Compound, Case, Functional, Remark, Result
NH* + O* → OH* + N* on Rh(211), -, optB88-vdW//rev-vdW-DF2, not checked against measurements, ΔE of reaction with adsorbates at infinite separation -0.23 eV
the reaction cyclo[CH(SiCl)CHCHCHCH]* → (Cp)* + SiCl* on Si-terminated CoSi2(111), -, rev-vdW-DF2, not checked against measurements, ΔE of reaction with adsorbates at infinite separation 0.01 eV
surface reaction CH2C(CH2)NH* → CH2C(CH2)N* + H* on the Ni-terminated δ-Ni2Si(100) surface (axes b < a < c), -, RPBE//rev-vdW-DF2, not checked against measurements, ΔE of reaction with adsorbates at infinite separation 0.29 eV
the reaction Ti(C6H6)* → Ti(cyclo[CCHCHCHCHCH])* + H* on Al-terminated γ-TiAl(110), -, r²SCAN+rVV10//rev-vdW-DF2, this method puts whole depositions too far uphill; the energy of spin polarization is rev-vdW-DF2's; the slab's lower magnetic state isn't used, ΔE of reaction with adsorbates at infinite separation 0.37 eV
the reaction Al(C2H5)* → Al* + C2H5* on Al-terminated RuAl(100), -, rev-vdW-DF2, this method puts whole depositions too far uphill, ΔE of reaction with adsorbates at infinite separation -0.23 eV
a-InGaZnO4 with an OH site density of 6.9 sites/nm², "reaction O-H* + MoO2Cl2 → O-MoOCl2(OH)*, A = 1.16 nm² per cell", ωB97M-V//r²SCAN+rVV10, not checked against measurements; one patch of a glass that a learned potential made; the slab has a lower form, reaction energy to the adsorbed products relative to the separated reactants (annealed surface) -1.62 eV
formation of CH3CH(CH3)CH3* and Rh(CO)2* from Rh(CH3CH(CH2)CH3)(CO)2* and H* on the Al/Rh-terminated (110) facet of RhAl, -, optB88-vdW//rev-vdW-DF2, this method puts whole depositions too far uphill, ΔE of reaction with adsorbates at infinite separation -0.69 eV
Si(100)-(2×1):H with one H per dimer atom, "reaction Si-H* + MoCl5 → Si-MoCl4* + HCl at a full inhibitor layer of butylphosphonic acid (bound by BuPO3H2 + H* → PC4H10O3* + H2; 5.1 per nm²), less one molecule per cell,, A = 1.18 nm² per cell", optB88-vdW//r²SCAN+rVV10, not checked against measurements; the separated products may be too high, energy of the separated products relative to the separated reactants 1.00 eV
surface reaction Zn(C2H5)2F_ads → Zn(C2H5)F_ads + C2H5_ads over Mo(110), -, rev-vdW-DF2, this method puts whole depositions too far uphill; a bond is so stretched that an adsorbate may be little more than its pieces, ΔE of reaction with adsorbates at infinite separation -0.64 eV
bond scission in CCHCHCHCHC* yielding CCHCHCHCC* + H* on Si-terminated TiSi(210) (axes chosen so that b < c < a), -, r²SCAN+rVV10//rev-vdW-DF2, not checked against measurements, ΔE of reaction with adsorbates at infinite separation 0.55 eV
reaction Hf(N(CH3)2)N* → Hf(N(CH3)2)* + N* on Hf/N-terminated HfN(100), -, r²SCAN+rVV10//rev-vdW-DF2, this method puts whole depositions too far uphill; the program warned about an electronic state, ΔE of reaction with adsorbates at infinite separation 2.71 eV
reaction Ru(acac)(CO)2* → Ru(CO)2* + acac* on Ru/Si-terminated CsCl-type RuSi(110), acac: acetylacetonate, optB88-vdW//rev-vdW-DF2, this method puts whole depositions too far uphill, ΔE of reaction with adsorbates at infinite separation 0.41 eV
the reaction C2H5* → CH3CH* + H* on Al-terminated Al3Ta(110), -, r²SCAN+rVV10//rev-vdW-DF2, not checked against measurements, ΔE of reaction with adsorbates at infinite separation 0.66 eV
elementary step Al(CH3CH(CH3)O)Cl2* → Cl* + Al(CH3CH(CH3)O)Cl* on the Al termination of Al3Ti(110), -, optB88-vdW//rev-vdW-DF2, this method puts whole depositions too far uphill, ΔE of reaction with adsorbates at infinite separation 0.33 eV
bond cleavage in CH3O* yielding HCHO* and H* on the Mo/N-terminated (001) facet of β-phase Mo2N, -, r²SCAN+rVV10//rev-vdW-DF2, not checked against measurements, ΔE of reaction with adsorbates at infinite separation -0.34 eV
reaction CH4* → CH3* + H* on Si-terminated ZrSi2(021) (axes c < a < b), -, rev-vdW-DF2, not checked against measurements, ΔE of reaction with adsorbates at infinite separation -0.79 eV
splitting of chemisorbed CO2 into adsorbed CO and an oxygen adatom on Al-terminated θ-CuAl2(001), -, RPBE//rev-vdW-DF2, not checked against measurements, ΔE of reaction with adsorbates at infinite separation -0.57 eV
a-HfO2 with an OH site density of 6.7 sites/nm², "reaction [C4H9S]* + HfCp2Me2 → Me* + [C4H9S]Hf(C5H5)2Me (HfCp2Me2 = bis(cyclopentadienyl)dimethylhafnium) at a full inhibitor layer of butanethiol (bound by BuSH + OH* → C4H9S* + H2O; 3.3 per nm²), A = 1.19 nm² per cell", rev-vdW-DF2//r²SCAN+rVV10, not checked against measurements; one patch of a glass that a learned potential made; the separated products may be too high, energy of the separated products relative to the separated reactants 0.37 eV
the reaction CH2CHCH2* → CH2CH* + CH2* on Si-terminated PtSi(011) (axes b < a < c), -, optB88-vdW//rev-vdW-DF2, not checked against measurements, ΔE of reaction with adsorbates at infinite separation 0.74 eV
"amorphous WO3 slab with a surface OH density of 4.1 per nm², modeling the native oxide on tungsten", "reaction pyridine → C5H5N(H)* (in which the surface's O-H bond parts, with what it took from the surface in brackets), A = 1.46 nm² per cell", rev-vdW-DF2//r²SCAN+rVV10, not checked against measurements; one patch of a glass that a learned potential made, ΔE_rxn (separated reactants → adsorbed products) -1.32 eV
the reaction C2H5* → CH3* + CH2* on Si-terminated hexagonal MoSi2(10-11), -, rev-vdW-DF2, not checked against measurements, ΔE of reaction with adsorbates at infinite separation -0.24 eV
a-SiO2 with an OH site density of 4.1 sites/nm², "reaction [C2H3O2]* + Ru(dmbd)(CO)3 → [C2H3O2]Ru(dmbd)(CO)2* + CO (Ru(dmbd)(CO)3 = tricarbonyl(2,3-dimethylbutadiene)ruthenium) at a full inhibitor layer of acetic acid (bound by AcOH + OH* → C2H3O2* + H2O; 3.4 per nm²), A = 1.45 nm² per cell", optB88-vdW//r²SCAN+rVV10, not checked against measurements; one patch of a glass that a learned potential made; the slab has a lower form, ΔE_rxn (separated reactants → adsorbed products) 0.28 eV; energy of the separated products relative to the separated reactants 0.54 eV
fluorinated β-phase Ga2O3(010) with 11.6 F per square nanometre, "ligand transfer F* + HCOOH → HCOO* + HF, which hands HCOO to a top Ga atom (originally bonded to 3 F and 2 O), surface area of 1.37 nm² per cell", r²SCAN+rVV10, "not checked against measurements; the product has a lower form; the surface is metastable, as it has a lower form", "net reaction energy including product desorption, relative to the separated reactants -0.68 eV; desorption energy of the product molecule 1.00 eV"
H2O* + O* → 2 OH* on the Si-terminated Mo5Si3(110) surface, -, rev-vdW-DF2, not checked against measurements, ΔE of reaction with adsorbates at infinite separation -0.36 eV